{"compound": "monoclinic Mg2NiZn", "space_group": "#12", "method": "r²SCAN", "magnetic moment per atom [Bohr magnetons per atom]": 0.00}
{"compound": "NaGaS2", "space_group": "I222", "method": "r²SCAN+rVV10", "magnetic moment per atom [Bohr magnetons per atom]": 0.00}